Computed values

A pair made of Zn at a substitutional site and C at a substitutional site (Zn_Si–C_Si) in Si (silicon) (charge -1, spin 1/2, about Cs symmetry, nucleus: C with 3 Si at 1.93 to 1.94 Å and 1 Zn at 2.12 Å, part of the defect, 3.99 Å from the atom with the most spin) was studied in r2SCAN on HSE06 geometries, where its net spin on the atom (in its Voronoi cell) equals 0.008 electrons.
Fe on Si's site in 4H-SiC in P63mc (4H polytype, charge +2, spin 1, on the hexagonal site of Si, about C3v symmetry, nucleus: C with 4 Si at 1.87 to 1.90 Å, 3.61 Å from the atom with the most spin, mean of 9 alike) was studied in r2SCAN on HSE06 geometries (remark: may be spin-contaminated), where its net spin on the atom (in its Voronoi cell) equals 0.000 electrons.